Computed values

compound; case; theory; theoretical energy gap E_g of the thin slab with its surface states prior to the reaction [eV]; E_HOMO (slab, before reaction, vs. vacuum) [eV]; pre-reaction lowest unoccupied energy level of the slab with respect to vacuum [eV]; theoretical electronic band gap of the thin slab in the transition structure, with surface states included [eV]; theoretical E_g of the thin slab with adsorbed products, surface states included [eV]
α-cristobalite SiO2(101) at a single-silanol coverage of 4.9 groups/nm²; "etch step (*O)3SnF + HCl(g) → (*O)2SnClF···*OH (HCl adding across the Sn-O back bond; Sn in place of the reacting Si atom), 1.63 nm² cell"; HSE06-D3(BJ)//r²SCAN+rVV10; 6.20; -9.18; -2.97; 5.74; 5.82